Computed values

crystal, case, theory, remark, "E_B(N 1s) (adsorbate-free surface E_vac = 0, calibrated to one experimental line) [eV]", N 1s core-level shift with respect to the substrate line [eV]
bare β-Si3N4(0001), "N atom (bonded to 2 C and Ta, and to Si of the surface; N-C 1.49 to 1.50 Å, N-Ta 2.38 Å, N-surface Si 1.85 Å) of intact adsorbed Ta(NMe2)5, coverage 0.67 per nm²", PBEsol ΔSCF on r2SCAN+rVV10 geometries, "its lab check passed, but had no case like this; the surface is metastable, as it has a lower form; at best metastable, as a reacted form is lower", 405.04, 2.23